formula & space group & case & theory & remark & result \\
\hline
Ti2GaC MAX phase & P63/mmc & (10-10) surface plane, d_slab = 10.5 Å & HSEsol & - & D(E) averaged from about 0.2 eV below to about 0.2 eV above EF 0.357 states/eV per atom \\
Sc5Pd4Al & - & (101) film, approximately 10 Å thick, {510} in cubic notation & r²SCAN-L & - & D(E) averaged from about 0.2 eV below to about 0.2 eV above EF 0.771 states/eV per atom \\
La3Cu & Pnma & (100) surface plane, d_slab = 10.5 Å & HISS & - & D(E) averaged from about 0.2 eV below to about 0.2 eV above EF 0.968 states/eV per atom \\
UCuGa & P63/mmc & (11-20) surface plane, d_slab = 9.1 Å & DFT (LDA) & - & D(E) averaged from about 0.2 eV below to about 0.2 eV above EF 1.685 states/eV per atom; electron spin polarization in an energy window around EF 47.31 %; largest atomic spin magnetic moment 2.112 μ_B \\
In5N2P2Sb & I-4m2 & - & HISS & doubtful & D(E) averaged from about 0.2 eV below to about 0.2 eV above EF 0.171 states/eV per atom \\
Ni2AgSn & Ama2 & (100) surface plane, d_slab = 4.4 Å & DFT-PBEsol & - & D(E) averaged from about 0.2 eV below to about 0.2 eV above EF 0.705 states/eV per atom \\
Hf4O & Fdd2 & - & SOGGA & - & D(E) averaged from about 0.2 eV below to about 0.2 eV above EF 0.539 states/eV per atom \\
NiGe & - & (10-10) film, approximately 10 Å thick & DFT-r2SCAN & - & D(E) averaged from about 0.2 eV below to about 0.2 eV above EF 0.612 states/eV per atom \\
CaAuAl2 & Cmcm & (001) surface plane, d_slab = 10.5 Å & HSEsol & - & D(E) averaged from about 0.2 eV below to about 0.2 eV above EF 0.388 states/eV per atom \\
NiAl5 & P4/mmm & - & r²SCAN+rVV10 & - & D(E) averaged from about 0.2 eV below to about 0.2 eV above EF 0.357 states/eV per atom \\
Nb2Co3Sn & P63/mmc & (10-10) surface, 12.9 Å film & r²SCAN+rVV10 & - & D(E) averaged from about 0.2 eV below to about 0.2 eV above EF 1.183 states/eV per atom \\
Zr4Zn2S & C2/m & - & DFT-r2SCAN & - & D(E) averaged from about 0.2 eV below to about 0.2 eV above EF 0.841 states/eV per atom \\
La2NiGaSi2 & Imm2 & (100) surface plane, d_slab = 8.3 Å & DFT-PBEsol & - & D(E) averaged from about 0.2 eV below to about 0.2 eV above EF 0.720 states/eV per atom \\
PtSbSe & P3m1 & (11-20) surface plane, d_slab = 11.7 Å & DFT-HSE06 & - & D(E) averaged from about 0.2 eV below to about 0.2 eV above EF 0.177 states/eV per atom \\
WPtAu & P4/nmm & (101) surface, 8.1 Å film & vdW-DF-cx & - & D(E) averaged from about 0.2 eV below to about 0.2 eV above EF 0.634 states/eV per atom \\
AgS2 & Fmmm & sheet, 3-layer stack & DFT (LDA) & - & D(E) averaged from about 0.2 eV below to about 0.2 eV above EF 0.128 states/eV per atom \\
CaPd2Sn & P63/mmc & - & DFT-HSE06 & - & D(E) averaged from about 0.2 eV below to about 0.2 eV above EF 0.450 states/eV per atom \\
Ti4InSbN2 & P-6m2 & (11-20) surface plane, d_slab = 7.9 Å & DFT-HSE06 & - & D(E) averaged from about 0.2 eV below to about 0.2 eV above EF 0.403 states/eV per atom \\
Ba3Ag2Sn2 & C2/m & - & mBEEF & - & D(E) averaged from about 0.2 eV below to about 0.2 eV above EF 0.574 states/eV per atom \\
Sr3AuIn3Ge2 & P-62m & - & DFT-PBEsol & - & D(E) averaged from about 0.2 eV below to about 0.2 eV above EF 0.234 states/eV per atom; modulus of rigidity (Hill average) 36.26 GPa; polycrystalline Young's modulus (Hill) 88.28 GPa; single-crystal elastic constant C11 91.84 GPa; single-crystal elastic constant C12 30.88 GPa; single-crystal elastic constant C13 29.79 GPa \\
Nb2PtAl3 & P63/mmc & (10-10) surface, 4.5 Å film & DFT-HSE06 & - & D(E) averaged from about 0.2 eV below to about 0.2 eV above EF 0.724 states/eV per atom \\
Mo2CoB2 & - & (100) film, approximately 11 Å thick & DFT-PBEsol & - & D(E) averaged from about 0.2 eV below to about 0.2 eV above EF 0.709 states/eV per atom \\
MoNiB2 & P21/m & (010) surface plane, d_slab = 7.6 Å & DFT (LDA) & - & D(E) averaged from about 0.2 eV below to about 0.2 eV above EF 0.485 states/eV per atom \\
MnFeB2 & Amm2 & (010) surface, 5.8 Å film & DFT-HSE06 & - & D(E) averaged from about 0.2 eV below to about 0.2 eV above EF 0.296 states/eV per atom; electron spin polarization in an energy window around EF -0.08 %; largest atomic spin magnetic moment 3.687 μ_B \\
Ba2IrNiZn6 & R-3m & (11-20) surface plane, d_slab = 6.6 Å & DFT-HSE06 & - & D(E) averaged from about 0.2 eV below to about 0.2 eV above EF 0.441 states/eV per atom \\
Sc3CuAl2 & P4/mmm & (101) surface, 6.1 Å film & DFT-PBEsol & - & D(E) averaged from about 0.2 eV below to about 0.2 eV above EF 0.872 states/eV per atom \\
delta-Al3Ni2 & P-3m1 & (11-20) surface plane, d_slab = 8.0 Å & r²SCAN+rVV10 & doubtful & D(E) averaged from about 0.2 eV below to about 0.2 eV above EF 0.435 states/eV per atom \\
TiIn & - & (001) film, about 10 Å thick ({10-10} on the underlying hexagonal axes) & DFT-r2SCAN & doubtful: the cells may be in different spin or electronic states, so their differences needn't come from the stated change & D(E) averaged from about 0.2 eV below to about 0.2 eV above EF 1.339 states/eV per atom \\
IrRhCo2 & I-4m2 & - & DFT-PBEsol & - & D(E) averaged from about 0.2 eV below to about 0.2 eV above EF 1.339 states/eV per atom; Fermi velocity averaged over the Fermi surface 3.416 10⁵ m/s; electron spin polarization in an energy window around EF -9.45 %; modulus of rigidity (Hill average) 163.4 GPa; polycrystalline Young's modulus (Hill) 409.6 GPa; single-crystal elastic constant C11 412.0 GPa \\
FeIr2 & C2/m & (100) surface, 9.3 Å film & HSE12s & not the ground state & D(E) averaged from about 0.2 eV below to about 0.2 eV above EF 0.421 states/eV per atom; electron spin polarization in an energy window around EF 7.80 %; largest atomic spin magnetic moment 3.795 μ_B \\
Y6In2N & Fm-3m & (111) surface plane, d_slab = 22.1 Å & DFT-r2SCAN & - & D(E) averaged from about 0.2 eV below to about 0.2 eV above EF 0.892 states/eV per atom \\
V5GaAl2 & I4/mmm & - & HISS & - & D(E) averaged from about 0.2 eV below to about 0.2 eV above EF 0.428 states/eV per atom \\